First-principles data

Q: What does PBE+D3(BJ) give for a 2D sheet of InScS3?
A: The electron affinity is 5.77 eV.

Task: estimate the PBE+D3(BJ) result for a 2D sheet of GeSSe (remark: doubtful).
Answer: electron affinity 5.81 eV

Task: estimate the DFT (LDA) result for a 2D sheet of GeSb2Se2Te2 (in-plane εxx = εyy = +1.2%) (remark: doubtful).
Answer: electron affinity 5.67 eV

Task: estimate the HSE06@PBE result for a sheet of Hf3Se5S (+0.8% biaxial strain in its plane).
Answer: electron affinity 4.55 eV

Task: estimate the DFT-PBE result for a 2D sheet of WSSe (in-plane εxx = εyy = -1.2%) (remark: doubtful).
Answer: electron affinity 3.82 eV

Task: estimate the DFT (LDA) result for a 2D sheet of ordered InTe0.5Se0.25S0.25 (uniaxial strain εxx = +0.75%, x ∥ shortest lattice vector) (remark: doubtful).
Answer: electron affinity 4.68 eV

Task: estimate the DFT-PBEsol result for a 2D sheet of ordered InSe0.5S0.5 (in-plane εxx = εyy = +2.4%) (remark: doubtful).
Answer: electron affinity 4.79 eV

Task: estimate the DFT (LDA) result for a 2D sheet of tungsten disulphide (in-plane εxx = εyy = +4.8%).
Answer: electron affinity 4.78 eV